Computed values

an O vacancy with added F near the interface of Al2O3 on As-terminated In0.5Ga0.5As(001), 1.0 Å into the amorphous Al2O3 from interface 1, the upper As-terminated (001) face of In0.5Ga0.5As against Al2O3; HSE06 (remark: one site in one model; includes a wider rearrangement of the stack; not checked against measurements); binding energy relative to an isolated F atom (positive if bound) with the Fermi level at the valence band maximum of In0.5Ga0.5As 5.00 eV; energy released on binding a free F atom with the Fermi level in the middle of the In0.5Ga0.5As band gap 4.74 eV; F binding energy Eb (free-atom reference, positive if bound, EF at the In0.5Ga0.5As CBM) 4.48 eV
O vacancy with added F near the amorphous HfO2/amorphous InGaZn4O7 interface, 6.7 Å into the amorphous InGaZn4O7 from interface 1; HSE06 (remark: one site in one model; not checked against measurements); E_bind of F (isolated-atom reference, positive = stable against loss of the atom), same charge +1 with and without the atom 5.94 eV
carbon dangling bond (three silicon neighbors) with added fluorine near the interface between SiO2 and the polar faces of 4H-SiC, 0.9 Å into the 4H-SiC from interface 2, the C face, (000-1), of 4H-SiC against SiO2; HSE06 (remark: one site in one model; the site was built around H, so may be tight; a lower structure may be missing; not checked against measurements); E_bind of F (isolated-atom reference, positive = stable against loss of the atom), same charge 0 with and without the atom 3.33 eV; energy released on capture of an isolated fluorine atom from vacuum (EF − EV = 0 in 4H-SiC) 3.33 eV; fluorine binding energy referenced to the isolated atom (Fermi energy at the center of the 4H-SiC bandgap, positive if favorable) 3.33 eV; F binding energy Eb (free-atom reference, positive if bound, EF at the 4H-SiC CBM) 2.06 eV
Al substituting for Ga, with F added, near the a-Al2O3/a-InGaZnO4 interface, 0.4 Å into the amorphous InGaZnO4 from interface 1; HISS (remark: one site in one model; includes a wider rearrangement of the stack; not checked against measurements); E_bind of F (isolated-atom reference, positive = stable against loss of the atom), same charge 0 with and without the atom 1.77 eV; energy required to remove the F atom to a free atom, with the Fermi level at the VBM of amorphous InGaZnO4 7.28 eV; Eb(F) at EF = midgap of a-InGaZnO4 (vs. free F atom, Eb > 0 means bound) 3.73 eV; energy released on binding a free F atom, with the Fermi level at the conduction-band minimum of amorphous InGaZnO4 4.19 eV
a Si dangling bond (backed by three Si) with added F near the interface of SiO2 on Si(001) (model 3), 0.9 Å into the Si from interface 2; r2SCAN (remark: one site in one model; the site was built around H, so may be tight; a lower structure may be missing; not checked against measurements); E_bind of F (isolated-atom reference, positive = stable against loss of the atom), same charge 0 with and without the atom 5.66 eV; binding energy referenced to a single F atom in vacuum (p-type limit with EF at the Si VBM, positive for exothermic binding) 5.66 eV; binding energy referenced to a single F atom in vacuum (Fermi level midway between the Si VBM and CBM, positive for exothermic binding) 5.66 eV; BE relative to gas-phase atomic F (EC − EF = 0 in Si, positive = favorable binding) 5.57 eV
an O vacancy with added F near the interface of amorphous Al2O3 on amorphous SiO2, 0.6 Å into the amorphous Al2O3 from interface 1; HISS (remark: one site in one model; includes a wider rearrangement of the stack; an unsure charge correction; not checked against measurements); E_bind of F (isolated-atom reference, positive = stable against loss of the atom), same charge +1 with and without the atom 7.74 eV
an N dangling bond (backed by three Ga) with added F near the interface of Al2O3 on GaN(0001), 1.3 Å into the GaN from interface 2, the N face, (000-1), of GaN against Al2O3; HISS (remark: one site in one model; the site was built around H, so may be tight; a lower structure may be missing; not checked against measurements); E_bind of F (isolated-atom reference, positive = stable against loss of the atom), same charge 0 with and without the atom 2.36 eV; binding energy relative to an isolated F atom (positive if bound) with the Fermi level at the valence band maximum of GaN 2.36 eV
N on O's site with added F near the interface of amorphous SiO2 on amorphous InGaZnO4 (model 2), 6.4 Å into the amorphous InGaZnO4 from interface 1; HSE06 (remark: one site in one model; a nearby site is lower; a lower state of another sort isn't counted; includes a wider rearrangement of the stack; not checked against measurements); E_bind of F (isolated-atom reference, positive = stable against loss of the atom), same charge +1 with and without the atom 3.37 eV
O vacancy with added F near the amorphous HfO2/amorphous In2O3 interface, 2.0 Å into the amorphous HfO2 from interface 1; r2SCAN (remark: one site in one model; a lower structure may be missing; not checked against measurements); energy required to remove the F atom to a free atom, with the Fermi level at the VBM of amorphous In2O3 3.83 eV; Eb(F) at EF = midgap of a-In2O3 (vs. free F atom, Eb > 0 means bound) 4.39 eV; energy released on binding a free F atom, with the Fermi level at the conduction-band minimum of amorphous In2O3 4.95 eV
near-interface Ge2O≡Ge• center with added F in SiO2/Ge(001), 0.6 Å into the Ge from interface 1; HSE06 (remark: one site in one model; the site was built around H, so may be tight; a lower structure may be missing; not checked against measurements); E_bind of F (isolated-atom reference, positive = stable against loss of the atom), same charge 0 with and without the atom 4.87 eV; binding energy referenced to a single F atom in vacuum (p-type limit with EF at the Ge VBM, positive for exothermic binding) 4.74 eV; binding energy referenced to a single F atom in vacuum (Fermi level midway between the Ge VBM and CBM, positive for exothermic binding) 4.57 eV; BE relative to gas-phase atomic F (EC − EF = 0 in Ge, positive = favorable binding) 4.24 eV
an O vacancy with added F near the interface of amorphous HfO2 on amorphous InGa3Zn2O8, 1.0 Å into the amorphous HfO2 from interface 1; r2SCAN (remark: one site in one model; includes a wider rearrangement of the stack; a lower structure may be missing; not checked against measurements); energy required to remove the F atom to a free atom, with the Fermi level at the VBM of amorphous InGa3Zn2O8 3.24 eV; Eb(F) at EF = midgap of a-InGa3Zn2O8 (vs. free F atom, Eb > 0 means bound) 4.09 eV; energy released on binding a free F atom, with the Fermi level at the conduction-band minimum of amorphous InGa3Zn2O8 4.95 eV
an N vacancy with added F near the interface of SiO2 on the polar faces of GaN, 1.3 Å into the GaN from interface 1, the Ga face, (0001), of GaN against SiO2; HSE06 (remark: one site in one model; the defect moves or rebonds away from this site; includes a wider rearrangement of the stack; not checked against measurements); E_bind of F (isolated-atom reference, positive = stable against loss of the atom), same charge 0 with and without the atom 4.57 eV; F binding energy Eb (free-atom reference, positive if bound, EF at the GaN CBM) 4.39 eV
O vacancy with added F near the amorphous HfO2/amorphous In3GaZn2O8 interface, 6.4 Å into the amorphous In3GaZn2O8 from interface 1; HISS (remark: one site in one model; a lower structure may be missing; not checked against measurements); energy required to remove the F atom to a free atom, with the Fermi level at the VBM of amorphous In3GaZn2O8 1.51 eV; Eb(F) at EF = midgap of a-In3GaZn2O8 (vs. free F atom, Eb > 0 means bound) 3.11 eV; energy released on binding a free F atom, with the Fermi level at the conduction-band minimum of amorphous In3GaZn2O8 4.70 eV
oxygen vacancy after F addition in the near-interface region of Al2O3 (amorphous) on In2O3(001) (bixbyite), 5.2 Å into the amorphous Al2O3 from interface 1; r2SCAN (remark: one site in one model; a nearby site is lower; a lower state of another sort isn't counted; a lower structure may be missing; includes a wider rearrangement of the stack; not checked against measurements); binding energy relative to an isolated F atom (positive when bound) with the Fermi level at the valence band maximum of bixbyite In2O3 6.24 eV; energy released on binding a free F atom with the Fermi level in the middle of the band gap of bixbyite In2O3 7.07 eV; F removal energy referenced to the free atom at EF = Ev + Eg of bixbyite In2O3 (positive if bound) 7.90 eV
O vacancy with added F near the amorphous HfO2/amorphous InGaZnO4 interface, 0.8 Å into the amorphous InGaZnO4 from interface 1; r2SCAN (remark: one site in one model; a nearby site is lower; a lower state of another sort isn't counted; includes a wider rearrangement of the stack; a lower structure may be missing; not checked against measurements); energy required to remove the F atom to a free atom, with the Fermi level at the VBM of amorphous InGaZnO4 2.59 eV; Eb(F) at EF = midgap of a-InGaZnO4 (vs. free F atom, Eb > 0 means bound) 3.34 eV; energy released on binding a free F atom, with the Fermi level at the conduction-band minimum of amorphous InGaZnO4 4.10 eV
O vacancy with added F near the amorphous Al2O3/amorphous In3GaZn2O8 interface, 0.6 Å into the amorphous In3GaZn2O8 from interface 2; r2SCAN (remark: one site in one model; a lower structure may be missing; not checked against measurements); energy required to remove the F atom to a free atom, with the Fermi level at the VBM of amorphous In3GaZn2O8 5.11 eV; Eb(F) at EF = midgap of a-In3GaZn2O8 (vs. free F atom, Eb > 0 means bound) 5.70 eV; energy released on binding a free F atom, with the Fermi level at the conduction-band minimum of amorphous In3GaZn2O8 6.29 eV
Si dangling bond (backed by two N and one O) with added F near the interface of Si4O5N2 on Si(001), 1.9 Å into the amorphous Si4O5N2 from interface 1; r2SCAN (remark: one site in one model; the site was built around H, so may be tight; a lower structure may be missing; not checked against measurements); E_bind of F (isolated-atom reference, positive = stable against loss of the atom), same charge 0 with and without the atom 6.83 eV; binding energy referenced to a single F atom in vacuum (p-type limit with EF at the Si VBM, positive for exothermic binding) 6.15 eV; binding energy referenced to a single F atom in vacuum (Fermi level midway between the Si VBM and CBM, positive for exothermic binding) 6.52 eV; BE relative to gas-phase atomic F (EC − EF = 0 in Si, positive = favorable binding) 6.83 eV
a Ge dangling bond (backed by two Ge and one O) with added F near the interface of GeO2 on Ge(001), 0.8 Å into the Ge from interface 1; r2SCAN (remark: one site in one model; the site was built around H, so may be tight; a lower structure may be missing; not checked against measurements); E_bind of F (isolated-atom reference, positive = stable against loss of the atom), same charge 0 with and without the atom 4.70 eV; binding energy referenced to a single F atom in vacuum (p-type limit with EF at the Ge VBM, positive for exothermic binding) 4.70 eV; binding energy referenced to a single F atom in vacuum (Fermi level midway between the Ge VBM and CBM, positive for exothermic binding) 4.62 eV; BE relative to gas-phase atomic F (EC − EF = 0 in Ge, positive = favorable binding) 4.49 eV
O vacancy with added F near the amorphous Al2O3/amorphous InGaZn4O7 interface, 0.2 Å into the amorphous InGaZn4O7 from interface 2; HISS (remark: one site in one model; includes a wider rearrangement of the stack; not checked against measurements); E_bind of F (isolated-atom reference, positive = stable against loss of the atom), same charge +1 with and without the atom 6.77 eV; energy released on binding a free F atom, with the Fermi level at the conduction-band minimum of amorphous InGaZn4O7 5.78 eV
O vacancy near the HfO2-on-Si(001) interface after F addition to the defect, 0.3 Å into the amorphous HfO2 from interface 1, the upper (001) face of Si against HfO2; HISS (remark: one site in one model; not checked against measurements); E_bind of F (isolated-atom reference, positive = stable against loss of the atom), same charge +1 with and without the atom 6.36 eV
Si dangling bond (backed by two Ge and one Si) with added F near the interface of HfO2/SiO2 on Si0.75Ge0.25(001) strained to Si, 0.6 Å into the Si0.75Ge0.25 from interface 4, the lower (001) face of Si0.75Ge0.25 against SiO2; HSE06 (remark: one site in one model; the site was built around H, so may be tight; a lower structure may be missing; not checked against measurements); E_bind of F (isolated-atom reference, positive = stable against loss of the atom), same charge 0 with and without the atom 5.35 eV; binding energy relative to an isolated F atom (positive if bound) with the Fermi level at the valence band maximum of Si0.75Ge0.25 5.35 eV; energy released on binding a free F atom with the Fermi level in the middle of the Si0.75Ge0.25 band gap 5.35 eV; F binding energy Eb (free-atom reference, positive if bound, EF at the Si0.75Ge0.25 CBM) 4.93 eV
a Ga dangling bond (backed by three N) with added F near the interface of SiO2 on the polar faces of Al0.25Ga0.75N, 0.5 Å into the Al0.25Ga0.75N from interface 1, the metal face, (0001), of Al0.25Ga0.75N against SiO2; HSE06 (remark: one site in one model; the site was built around H, so may be tight; a lower structure may be missing; the passivant doesn't stay bonded at the defect; the defect moves or rebonds away from this site; not checked against measurements); E_bind of F (isolated-atom reference, positive = stable against loss of the atom), same charge 0 with and without the atom 6.25 eV; E_bind of F (isolated-atom reference, positive = stable against loss of the atom), same charge -1 with and without the atom 6.13 eV; binding energy relative to an isolated F atom (positive if bound) with the Fermi level at the valence band maximum of Al0.25Ga0.75N 3.09 eV; energy released on binding a free F atom with the Fermi level in the middle of the Al0.25Ga0.75N band gap 4.95 eV; F binding energy Eb (free-atom reference, positive if bound, EF at the Al0.25Ga0.75N CBM) 6.20 eV